{"formula": "(101)-oriented alpha-cristobalite SiO2 with 4.9 Q3 Si-OH surface sites per nm²", "case": "band of the rock of CH3 bonded to Si (mixed with the antisymmetric Si-C stretch of CH3 bonded to Si; the 2nd highest in wavenumber of 3 such; 2 modes per cell) at the reacting site before the step O-SiMe3* + WF6 → O-WF5* + SiMe3F (earlier: SiMe3(NMe2) binds at O-H and loses NMe2 as HNMe2), simulation cell of 1.6 nm²", "xc": "DFT (PBEsol)", "remark": "not checked against measurements", "IR intensity per cell with the field normal to the surface [km/mol]": 0.3}
{"formula": "Si(100)-(2×1), with one OH and one H on each dimer, and every OH on the same side of the row", "case": "band of the O-H stretch of OH bonded to Si (one mode per cell) at the reacting site before the step O-H* + O-MoO2Cl* → (O)2MoO2* + HCl (earlier: MoO2Cl2 binds at O-H and loses Cl as HCl), 1.2 nm² cell", "xc": "rev-vdW-DF2", "remark": "not checked against measurements", "IR intensity per cell with the field normal to the surface [km/mol]": 13}
{"formula": "amorphous InGaZnO4 surface model (OH coverage = 6.9 nm⁻²)", "case": "band of the antisymmetric C-H stretch of CH3 bonded to Al (2 modes per cell) at the reacting site before the step O-AlMe(OiPr)* + H2O → O-Al(OH)(OiPr)* + CH4 (earlier: AlMe2(OiPr) monomer binds at O-H and loses Me as CH4), simulation cell of 1.2 nm²", "xc": "DFT (PBEsol)", "remark": "not checked against measurements; one small patch, and a learned potential made the glass", "IR intensity per cell with the field normal to the surface [km/mol]": 0.7}
{"formula": "hydroxylated α-Al2O3(1-102), with 4.1 terminal OH and 4.1 bridging OH per nm²", "case": "band of the bend of OH bonded to three Al (the 2nd highest in wavenumber of 4 such; one mode per cell) at the reacting site after the step O-H* + HfCl4 → O-HfCl3* + HCl, 1.2 nm² cell", "xc": "DFT (PBEsol)", "remark": "not checked against measurements; the product may have lower forms", "IR intensity per cell with the field normal to the surface [km/mol]": 6.6}
{"formula": "β-Si3N4(10-10) with NH2 and NH coverages of 4.5 and 4.5 nm⁻²", "case": "band of the symmetric N-H stretch of weakly hydrogen-bonded NH2 bonded to Si (one mode per cell) at the reacting site after the step N-H* + HfCl4 → N-HfCl3* + HCl, simulation cell of 1.3 nm²", "xc": "r2SCAN+rVV10", "remark": "not checked against measurements; the product may have lower forms", "IR intensity per cell with the field normal to the surface [km/mol]": 2.5}
{"formula": "Si0.5Ge0.5(100), with OH on each dimer's Si and H on its Ge, on alternate sides of the row", "case": "band of the Si-O stretch of OH bonded to Si (mixed with the bend of OH bonded to Si; motion of the slab's own bonds; the lower in wavenumber of 2 such; 3 modes per cell) at the reacting site before the step O-H* + SiMe3(NMe2) → O-SiMe3* + HNMe2, simulation cell of 1.2 nm²", "xc": "rev-vdW-DF2", "remark": "not checked against measurements; one random arrangement of the alloy", "IR intensity per cell with the field normal to the surface [km/mol]": 200}
{"formula": "adsorbate-free Ru(0001)", "case": "band of the C-H stretch of CH3 bonded to N (the lower in wavenumber of 2 such; 2 modes per cell) at the reacting site before the step SiMe3* → SiMe2* + Me* (earlier: SiMe3(NMe2) dissociates at its bond to NMe2), simulation cell of 1.0 nm²", "xc": "DFT (PBEsol)", "remark": "not checked against measurements", "IR intensity per cell with the field normal to the surface [km/mol]": 5.4}
{"formula": "adsorbate-free Ir(111)", "case": "band of the antisymmetric N-C stretch of CH3 bonded to N (mixed with the rock of CH3 bonded to N; the higher in wavenumber of 2 such; one mode per cell) at the reacting site after the step SiMe3* → SiMe2* + Me* (earlier: SiMe3(NMe2) dissociates at its bond to NMe2), simulation cell of 1.0 nm²", "xc": "r2SCAN+rVV10", "remark": "not checked against measurements; the product may have lower forms", "IR intensity per cell with the field normal to the surface [km/mol]": 0.0}
{"formula": "adsorbate-free Rh(111)", "case": "band of the bend of CH bonded to two C and Ru (mixed with the C-C stretch of CH bonded to two C and Ru; the 3rd highest in wavenumber of 6 such; 2 modes per cell) at the reacting site after the step RuCp2 → Ru(C5H5)* + C5H5*, simulation cell of 1.0 nm²", "xc": "rev-vdW-DF2", "remark": "not checked against measurements; the product may have lower forms", "IR intensity per cell with the field normal to the surface [km/mol]": 0.8}
{"formula": "clean (010) surface of the β polymorph of Ga2O3", "case": "band of the antisymmetric C-H stretch of CH3 bonded to N (mixed with the C-H stretch of CH3 bonded to Si; the lower in wavenumber of 2 such; 2 modes per cell) at the reacting site after the step SiMe3(NMe2) → SiMe3* + NMe2*, simulation cell of 1.4 nm²", "xc": "r2SCAN+rVV10", "remark": "not checked against measurements; the product may have lower forms", "IR intensity per cell with the field normal to the surface [km/mol]": 10}
{"formula": "bare Cu(111)", "case": "band of the symmetric Cu-C stretch of C bonded to three Cu and O (mixed with the motion of the slab's own bonds; skeletal bend at Cu bonded to C and 9 Cu; one mode per cell) at the reacting site after the step Mo(CO)6 → Mo(CO)5* + CO*, 0.9 nm² cell", "xc": "r2SCAN+rVV10", "remark": "not checked against measurements; the product may have lower forms", "IR intensity per cell with the field normal to the surface [km/mol]": 0.1}
{"formula": "adsorbate-free Mo(110)", "case": "band of the C-H stretch of CH3 bonded to Mo and Si (the higher in wavenumber of 2 such; 2 modes per cell) at the reacting site before the step Cl* + SiMe3* → SiMe3Cl (earlier: SiMe3Cl dissociates at its bond to Cl), simulation cell of 1.1 nm²", "xc": "DFT (PBEsol)", "remark": "not checked against measurements", "IR intensity per cell with the field normal to the surface [km/mol]": 3.1}
{"formula": "hydroxylated monoclinic HfO2(-111) with terminal and bridging OH densities of 2.3 and 2.3 nm⁻² respectively", "case": "band of the rock of CH3 bonded to C (mixed with the twist of CH2 bonded to C and Zn; the higher in wavenumber of 2 such; one mode per cell) at the reacting site after the step O-H* + ZnEt2 → O-ZnEt* + C2H6, simulation cell of 1.3 nm²", "xc": "DFT (PBEsol)", "remark": "not checked against measurements; the product may have lower forms", "IR intensity per cell with the field normal to the surface [km/mol]": 0.2}
{"formula": "OH-terminated 4H-SiC(0001) (one OH per surface Si atom)", "case": "band of the bend of OH bonded to Si (the higher in wavenumber of 2 such; one mode per cell) at the reacting site after the step O-H* + SiMe3(NMe2) → O-SiMe3* + HNMe2, simulation cell of 1.0 nm²", "xc": "r2SCAN+rVV10", "remark": "not checked against measurements; an idealized termination; the product may have lower forms", "IR intensity per cell with the field normal to the surface [km/mol]": 8.9}
{"formula": "pristine Ge(001)(2×1)", "case": "band of the umbrella of CH3 bonded to Si (one mode per cell) at the reacting site after the step SiH3CH3(g) → SiH2CH3* + H* (at the two atoms of one dimer (bare Ge and bare Ge)), simulation cell of 2.6 nm²", "xc": "r2SCAN+rVV10", "remark": "not checked against measurements; the product may have lower forms", "IR intensity per cell with the field normal to the surface [km/mol]": 0.2}
{"formula": "GaN(10-10) (bare)", "case": "band of the umbrella of CH3 bonded to Si (3 modes per cell) at the reacting site after the step SiMe3(NMe2) → SiMe3* + NMe2*, simulation cell of 1.0 nm²", "xc": "r2SCAN+rVV10", "remark": "not checked against measurements; the product may have lower forms", "IR intensity per cell with the field normal to the surface [km/mol]": 23}
{"formula": "adsorbate-free W(110)", "case": "band of the skeletal bend at CH bonded to two C and Ru (the lower in wavenumber of 2 such; 2 modes per cell) at the reacting site after the step RuCp2 → Ru(C5H5)* + C5H5*, simulation cell of 1.1 nm²", "xc": "DFT (PBEsol)", "remark": "not checked against measurements; the product may have lower forms", "IR intensity per cell with the field normal to the surface [km/mol]": 0.0}
{"formula": "adsorbate-free Al(111)", "case": "band of the antisymmetric C-H stretch of CH3 bonded to N (4 modes per cell) at the reacting site before the step SiMe3* → SiMe2* + Me* (earlier: SiMe3(NMe2) dissociates at its bond to NMe2), simulation cell of 1.1 nm²", "xc": "DFT (PBEsol)", "remark": "not checked against measurements", "IR intensity per cell with the field normal to the surface [km/mol]": 11}